{"formula": "BaSF6", "sg": "C2", "xc": "r2SCAN", "electron effective mass at 21° from the normal to the ab plane [mₑ]": 1.5, "conduction-band effective mass along b [mₑ]": 2.2, "electron m* at 15° relative to [10−1] [mₑ]": 8.8}
{"formula": "Cs2Na2NpTe4", "sg": "C2/m", "xc": "r²SCAN+rVV10", "conduction-band effective mass along b [mₑ]": 2.7, "effective mass of electrons at an angle of 10° to the normal of the (100) plane [mₑ]": 10, "conduction-band effective mass at 10° from the c axis [mₑ]": 21}
{"formula": "Cs2TlI3", "sg": "Immm", "xc": "r²SCAN+rVV10", "conduction-band effective mass along b [mₑ]": 0.20, "me*[100] [mₑ]": 2.6}
{"formula": "NpS2Cl2", "sg": "C2/m", "xc": "r²SCAN+rVV10", "electron m* at 3° relative to [101] [mₑ]": 5.6, "conduction-band effective mass along b [mₑ]": 13, "electron m* at 2° relative to [10−1] [mₑ]": 28}